Computed values

Compound, Symmetry, Method, Average distance from the Ca site to its first coordination shell [angstrom]
Ca3PBrI2, Pm, DFT-r2SCAN, 2.936
Ca4Mg2Sb3As, Cm, DFT-r2SCAN, 3.264